[HSE06-D3(BJ)//r2SCAN+rVV10 with a ωB97M-V cluster correction] otherwise Cl-covered Si(001)-2×1, reaction AlCl3(g) → AlCl2* + Cl* (dissociative adsorption) at the two atoms of one dimer (bare Si and bare Si), 2.36 nm² cell (remark: r2SCAN+rVV10 missed its lab check on barriers): activation barrier (from the adsorbed state) = 0.10 eV, transition-state energy (relative to the separated reactants) = -1.93 eV, reverse barrier = 0.10 eV
[HSE06-D3(BJ)//r2SCAN+rVV10] α-cristobalite SiO2(101) surface with a single-silanol density of 4.9 nm⁻², reaction O-Hf(C5H5)(NMe2)2* + H2S → O-Hf(C5H5)(NMe2)(SH)* + HNMe2 (co-reactant's ligand exchange; following O-H* + HfCp(NMe2)3 → O-Hf(C5H5)(NMe2)2* + HNMe2; the grafted Hf is bonded to one O of the surface), 1.63 nm² surface cell (remark: r2SCAN+rVV10 missed its lab check on barriers; a lower path may exist): activation barrier (from the adsorbed state) = 0.70 eV, transition-state energy (relative to the separated reactants) = 0.20 eV, reverse barrier (from the adsorbed products) = 0.89 eV